1. Sn₃Si₃N₈ (Pm): r2SCAN meta-GGA electron effective mass m* 0.31 m_e
2. Sn₃SiO₈ (C2): DFT (PBE) electron effective mass m* 0.49 m_e
3. Ge2SSe (P21/m), sheet, 1 layer: rev-vdW-DF2 electron effective mass m* 0.28 m_e
4. AlInGa₂S₆ (R3): SCAN electron effective mass m* 0.14 m_e
5. LaScTa₂O₈ (C222): AM05 (remark: doubtful) electron effective mass m* 0.46 m_e
6. Ag₄SO (P4̄3m): PBE+U electron effective mass m* 0.38 m_e
7. AlIn₂GaP₄ (P4̄2m): rSCAN electron effective mass m* 0.21 m_e
8. Li₂AgSb (Cmcm): DFT (PBE) (remark: doubtful: the gap is so narrow that the bands may be inverted) electron effective mass m* 0.20 m_e
9. Sn₃Se₄S₂ (P1̄): r2SCAN+D3(BJ) (remark: doubtful) electron effective mass m* 0.36 m_e
10. CdMgZnO₃ (Cm): RPBE electron effective mass m* 0.21 m_e
11. B4PN3 (Cm): DFT-LDA electron effective mass m* 0.43 m_e
12. Sn₃GeSi₈ (P1): DFT (PBE) electron effective mass m* 0.27 m_e
13. WS₂ (tungsten disulfide) (P6₃/mmc), two-dimensional structure, 2 layers: GLLB-SC electron effective mass m* 0.62 m_e
14. In₂TeSe (R3m), two-dimensional structure, 3 layers: PBEsol+D3(BJ) electron effective mass m* 0.13 m_e
15. Li2ZrSiO5 (P4/nmm): DFT (PBEsol) electron effective mass m* 1.07 m_e
16. SrCaTiSnO₆ (Pmmm): r2SCAN meta-GGA (remark: doubtful) electron effective mass m* 1.86 m_e
17. Sn₃GeS₈ (P2/m), two-dimensional structure, 2 layers: r2SCAN+D3(BJ) (remark: doubtful: the result may have an error that comes from the set-up or the analysis) electron effective mass m* 0.40 m_e
18. Mg3ZnHg2O6 (C2): DFT (PBEsol) electron effective mass m* 0.13 m_e
19. Pb2HfZrO6 (R3m): DFT (PBEsol) electron effective mass m* 0.35 m_e
20. GeSiO₄ (C2): DFT (PBE) electron effective mass m* 0.66 m_e
21. Al6As2PSb3 (Pmm2): DFT (PBEsol) electron effective mass m* 0.29 m_e
22. Pb₂CaWO₆ (I4/m): r2SCAN+rVV10 electron effective mass m* 0.84 m_e
23. BN (boron nitride) (P6̄m2), two-dimensional structure, 4 layers: rev-vdW-DF2 electron effective mass m* 0.53 m_e
24. Fe4Sb3AsS4 (P1): DFT (PBE) electron effective mass m* 1.01 m_e